Calculated properties

## AgCrZrSe4 (P2/m)
SevenNet-l3i5 (machine-learned potential) results
remark: without LO-TO splitting
highest zone-center phonon frequency: 255 cm-1

## GaS, sheet
GGA-PBE results
ionization energy: 6.05 eV

## Al5PAs4 (R3m), +1% biaxial (0001) strain at constant perpendicular cell length
GGA-PBEsol results
calculated band gap: 1.33 eV

## GaBP2 (P3m1), +2% uniaxial strain along [0001]
GGA-PBE results
lowest optical phonon at the zone centre (negative if imaginary): 125.3 cm⁻¹